{"formula": "monoclinic ordered Zn8GaSe1.5S3Te4.5", "sg": "#8", "case": "distant pair", "xc": "PET-OMat-S+D3(BJ) (machine-learned potential)", "E_int of the pair (< 0 for attraction) [eV]": -0.506}
{"formula": "In7SnSb6As2", "sg": "Fmm2", "case": "close pair", "xc": "PET-OMat-S (machine-learned potential)", "E_int of the pair (< 0 for attraction) [eV]": 0.182}
{"formula": "trigonal Sn2Pt2SbS7", "sg": "#156", "case": "distant pair", "xc": "MACE-MPA-0+D3(BJ) (machine-learned potential)", "E_int of the pair (< 0 for attraction) [eV]": 1.196}
{"formula": "orthorhombic MnFe3Co2Ni10", "sg": "#25", "case": "dopants on nearby sites", "xc": "LDA", "remark": "doubtful: it includes the strain energy of another functional's geometry", "E_int of the pair (< 0 for attraction) [eV]": -0.057}
{"formula": "Si6ON7", "sg": "Pm", "case": "middle pair", "xc": "r2SCAN", "remark": "doubtful: it includes the strain energy of another functional's geometry", "E_int of the pair (< 0 for attraction) [eV]": -2.048}
{"formula": "trigonal Ga2B4GeP5", "sg": "#156", "case": "distant pair", "xc": "r²SCAN+rVV10", "remark": "doubtful: it includes the strain energy of another functional's geometry", "E_int of the pair (< 0 for attraction) [eV]": -0.481}
{"formula": "orthorhombic Y7TiN8", "sg": "#42", "case": "dopants on nearby sites", "xc": "r2SCAN", "remark": "doubtful", "E_int of the pair (< 0 for attraction) [eV]": -0.020}
{"formula": "W9Ge6Si10Sb2", "sg": "C2/m", "case": "far pair", "xc": "rev-vdW-DF2", "remark": "doubtful: it includes the strain energy of another functional's geometry", "E_int of the pair (< 0 for attraction) [eV]": -0.206}
{"formula": "monoclinic Zr4Nb2CN5", "sg": "#10", "case": "dopants on nearby sites", "xc": "r2SCAN", "remark": "doubtful", "E_int of the pair (< 0 for attraction) [eV]": 0.125}
{"formula": "monoclinic AgCu7PbN3", "sg": "#8", "case": "middle dopant pair", "xc": "r²SCAN+SOC", "remark": "doubtful: it includes the strain energy of another functional's geometry", "E_int of the pair (< 0 for attraction) [eV]": -1.026}
{"formula": "orthorhombic GeSn3PO7", "sg": "#25", "case": "distant pair", "xc": "PBEsol", "remark": "doubtful: it includes the strain energy of another functional's geometry", "E_int of the pair (< 0 for attraction) [eV]": 0.400}
{"formula": "monoclinic Si9C8N", "sg": "#8", "case": "dopants on nearby sites", "xc": "PET-MAD-S 1.6 (machine-learned potential)", "E_int of the pair (< 0 for attraction) [eV]": 0.816}
{"formula": "Ti6Si6C11As", "sg": "Cm", "case": "far pair", "xc": "PET-OMat-S (machine-learned potential)", "E_int of the pair (< 0 for attraction) [eV]": -1.159}
{"formula": "rhombohedral Si9C8As", "sg": "#160", "case": "distant pair", "xc": "GFN1-xTB (tight binding)", "E_int of the pair (< 0 for attraction) [eV]": -0.510}
{"formula": "monoclinic Al7SnTe2Se2S4", "sg": "#8", "case": "middle dopant pair", "xc": "PBE+D3(BJ)", "remark": "doubtful", "E_int of the pair (< 0 for attraction) [eV]": -0.231}
{"formula": "trigonal Na4Cu2Ti2S7Cl", "sg": "#156", "case": "distant pair", "xc": "PBEsol", "remark": "doubtful: the cells may differ in a second way, such as a distortion that only some of them made, so their differences needn't come from the stated change", "E_int of the pair (< 0 for attraction) [eV]": -1.847}
{"formula": "In3Al6CN8", "sg": "P1", "case": "middle pair", "xc": "PBE+D3(BJ)", "remark": "doubtful: it includes the strain energy of another functional's geometry", "E_int of the pair (< 0 for attraction) [eV]": -0.383}
{"formula": "triclinic GaSi5N8", "sg": "#2", "case": "distant pair", "xc": "PBE", "E_int of the pair (< 0 for attraction) [eV]": -0.194}
{"formula": "orthorhombic HfNb8N9", "sg": "#44", "case": "dopants on nearby sites", "xc": "vdW-DF-cx", "remark": "doubtful: it includes the strain energy of another functional's geometry", "E_int of the pair (< 0 for attraction) [eV]": 0.072}
{"formula": "monoclinic Mo4S2AsTe5", "sg": "#8", "case": "middle dopant pair", "xc": "r2SCAN", "remark": "doubtful: it includes the strain energy of another functional's geometry", "E_int of the pair (< 0 for attraction) [eV]": 0.362}
{"formula": "Tl6SeI5", "sg": "Imm2", "case": "far pair", "xc": "LDA", "remark": "doubtful: it includes the strain energy of another functional's geometry", "E_int of the pair (< 0 for attraction) [eV]": -0.137}
{"formula": "rhombohedral Si7P", "sg": "#166", "case": "distant pair", "xc": "PET-OMAD-S (machine-learned potential)", "E_int of the pair (< 0 for attraction) [eV]": 0.218}
{"formula": "monoclinic Mg6Zn2Te7I", "sg": "#8", "case": "dopants on nearby sites", "xc": "PBEsol", "remark": "doubtful", "E_int of the pair (< 0 for attraction) [eV]": -0.243}
{"formula": "Ru7Au", "sg": "C2/m", "case": "close pair", "xc": "GFN1-xTB (tight binding)", "E_int of the pair (< 0 for attraction) [eV]": 0.144}
{"formula": "monoclinic Mg9Te8S", "sg": "#8", "case": "middle dopant pair", "xc": "PBEsol", "E_int of the pair (< 0 for attraction) [eV]": -0.100}
{"formula": "triclinic Ta2Nb13C6N9", "sg": "#1", "case": "middle dopant pair", "xc": "PET-OMAD-S (machine-learned potential)", "E_int of the pair (< 0 for attraction) [eV]": -0.019}
{"formula": "orthorhombic Na4Li2MnBrCl7", "sg": "#25", "case": "distant pair", "xc": "SevenNet-l3i5 (machine-learned potential)", "E_int of the pair (< 0 for attraction) [eV]": -0.012}
{"formula": "triclinic BiSi15", "sg": "#2", "case": "dopants on nearby sites", "xc": "PBEsol", "E_int of the pair (< 0 for attraction) [eV]": 0.060}
{"formula": "tetragonal Ga8GeAs7", "sg": "#115", "case": "distant pair", "xc": "optB88-vdW", "remark": "doubtful: it includes the strain energy of another functional's geometry", "E_int of the pair (< 0 for attraction) [eV]": 0.200}
{"formula": "triclinic Ge3Si12P", "sg": "#1", "case": "dopants on nearby sites", "xc": "PET-MAD-S 1.6 (machine-learned potential)", "E_int of the pair (< 0 for attraction) [eV]": 0.644}
{"formula": "triclinic Al13Ge2P12As3", "sg": "#1", "case": "distant pair", "xc": "LDA", "remark": "doubtful: it includes the strain energy of another functional's geometry", "E_int of the pair (< 0 for attraction) [eV]": -0.031}
{"formula": "monoclinic Sr3Mg5AlSb6", "sg": "#12", "case": "distant pair", "xc": "MACE-MPA-0+D3(BJ) (machine-learned potential)", "E_int of the pair (< 0 for attraction) [eV]": 0.088}